Computed values

| Formula | Space group | Theory | Result |
|---|---|---|---|
| cubic Cd₃Na | Fm3̄m | r²SCAN | density 6.76 g/cm³; cohesive energy 1.15 eV/atom; states at Fermi level 0.29 per eV per atom |
| PN2H | P212121 | PBE | density 2.48 g/cm³; cohesive energy 4.42 eV/atom |